According to HSE06 (partly with r2SCAN force constants) + T-matrix and Boltzmann transport, Fe on Ga's site in ZnInGaO4 (space group R3m) (ordered model, charge +1, 4 unpaired electrons, no free-carrier scattering, averaged over directions) (remark: the same calculation in r2SCAN missed its lab check on dopants that give free carriers; the defect's scattering is probably a little low; leaves out scattering by the defect's spin or reorientation; the change in the bonds probably reaches beyond the atoms calculated; the real, disordered material conducts heat much less well) has a defect density threshold for 10% suppression of κ_ph at T = 300 K of 3e+20 cm⁻³.
At the PBEsol (partly with r2SCAN force constants) + T-matrix and Boltzmann transport level, O_i in zinc blende GeSi (ordered structure, neutral charge state) (remark: the same calculation in r2SCAN missed its lab check; from a small supercell, whose images affect the defect strongly; the real, disordered material conducts heat much less well; rough, as an atom is too loosely held to be harmonic) shows a defect density threshold for 10% suppression of κ_ph at T = 300 K of 1.1e+19 cm⁻³ and a defect density threshold for 50% suppression of κ_ph at T = 300 K of 1.6e+20 cm⁻³.